Within HISS, Ag5Se (space group P-62m) is found to have a density of states within about 0.2 eV of the Fermi level of 0.159 states/eV per atom.
A (0001) film of Ca3Mg4Y2 (about 10 Å thick (on the ordered crystal's own axes), with Ba for the outermost Ca) was studied in PBEsol, where its density of states within about 0.2 eV of the Fermi level equals 1.232 states/eV per atom.
Within PBEsol, a thin (100)-oriented layer of PdZrAs2 (thickness t ≈ 8 Å (ordered-cell indices), Zn substitution at the outermost Pd sites) is found to have a density of states within about 0.2 eV of the Fermi level of 0.513 states/eV per atom.
ordered Sr1.5Ca0.5Zn(1 1 0) (space group P4mm) (10.9 Å thick layer) was studied in SOGGA, where its density of states within about 0.2 eV of the Fermi level equals 1.014 states/eV per atom.
Within r²SCAN+D3(BJ), a two-dimensional structure of MoReS4 (space group Pmmn) (1-layer-thick film) is found to have a density of states within about 0.2 eV of the Fermi level of 0.535 states/eV per atom.
Within BLYP, the (001) surface of MoSi2 (space group Pnma) (12.5 Å film) is found to have a density of states within about 0.2 eV of the Fermi level of 0.218 states/eV per atom.
AgIn(10-10) (space group P6/mmm) (18.1 Å thick layer) was studied in r2SCAN, where its density of states within about 0.2 eV of the Fermi level equals 0.384 states/eV per atom.
CoCuAl2 (space group Fm-3m) was studied in MVS, where its density of states within about 0.2 eV of the Fermi level equals 0.519 states/eV per atom and its mean Fermi velocity equals 5.456 10⁵ m/s.
Within HSE06, the (010) surface of Ti5WGe2Si2 (space group Cmmm) (4.4 Å film) is found to have a density of states within about 0.2 eV of the Fermi level of 0.269 states/eV per atom.
A (110) film of TiNbVIr (about 13 Å thick, with Pt for the outermost Ir) was studied in optB88-vdW, where its density of states within about 0.2 eV of the Fermi level equals 0.842 states/eV per atom.
The (001) surface of Mn2Fe2Co3 (space group I4/mmm) (9.9 Å film) was studied in r2SCAN, where its density of states within about 0.2 eV of the Fermi level equals 0.607 states/eV per atom, its spin polarisation near the Fermi level equals -54.68 % and its largest spin moment on one atom equals 3.923 μB.
Within r2SCAN, a thin (100)-oriented layer of Pd8Au3 (≈8-Å-thick layer, film plane {510} in the underlying cubic frame, outermost Pd exchanged for Pt) is found to have a density of states within about 0.2 eV of the Fermi level of 1.334 states/eV per atom.
Within PBEsol, the (110) surface of ZrTiPdIn (space group P4mm) (8.5 Å film) is found to have a density of states within about 0.2 eV of the Fermi level of 1.111 states/eV per atom.
Within r²SCAN+D3(BJ)-ATM, TiVRhGa(1 1 0) (space group F-43m) (8.6 Å thick layer) is found to have a density of states within about 0.2 eV of the Fermi level of 0.377 states/eV per atom, a spin polarisation near the Fermi level of 65.24 % and a largest spin moment on one atom of 2.420 μB.
Within SOGGA, YNi2Cu (space group R-3m) is found to have a density of states within about 0.2 eV of the Fermi level of 0.545 states/eV per atom and a mean Fermi velocity of 4.381 10⁵ m/s.
TaWSi4(1 1 0) (space group P4/mmm) (9.1 Å thick layer) was studied in LDA, where its density of states within about 0.2 eV of the Fermi level equals 0.618 states/eV per atom.
MoRhCo2(11-20) (space group P3m1) (4.0 Å thick layer) was studied in SOGGA, where its density of states within about 0.2 eV of the Fermi level equals 1.404 states/eV per atom, its spin polarisation near the Fermi level equals -43.66 % and its largest spin moment on one atom equals 1.975 μB.
Within HSE06, Co3Ni(0 0 1) (space group Pmmn) (12.8 Å thick layer) (remark: doubtful: the run may have ended in a false, metastable or unconverged electronic or spin state) is found to have a density of states within about 0.2 eV of the Fermi level of 0.230 states/eV per atom, a spin polarisation near the Fermi level of -0.88 % and a largest spin moment on one atom of 2.129 μB.
Within r2SCAN, CoAu2AgIn(11-20) (space group P3m1) (8.7 Å thick layer) is found to have a density of states within about 0.2 eV of the Fermi level of 0.376 states/eV per atom, a spin polarisation near the Fermi level of -7.69 % and a largest spin moment on one atom of 1.994 μB.
Within r²SCAN+rVV10, MnCoTe2 (space group P-4m2) is found to have a density of states within about 0.2 eV of the Fermi level of 0.702 states/eV per atom, a mean Fermi velocity of 3.546 10⁵ m/s, a spin polarisation near the Fermi level of -10.83 % and a largest spin moment on one atom of 3.742 μB.
YScPd2(1 1 0) (space group P4/mmm) (9.5 Å thick layer) was studied in LDA (remark: doubtful), where its density of states within about 0.2 eV of the Fermi level equals 0.705 states/eV per atom.
Within r2SCAN, the (11-20) surface of Co2PdNi4 (space group R-3m) (3.8 Å film) is found to have a density of states within about 0.2 eV of the Fermi level of 0.997 states/eV per atom, a spin polarisation near the Fermi level of -66.49 % and a largest spin moment on one atom of 2.154 μB.
Ta4N5 (space group I4/m) was studied in HSE06, where its density of states within about 0.2 eV of the Fermi level equals 0.134 states/eV per atom.
Within PBEsol, the (100) surface of CaRuRhC2 (space group I-4m2) (7.4 Å film) is found to have a density of states within about 0.2 eV of the Fermi level of 0.516 states/eV per atom.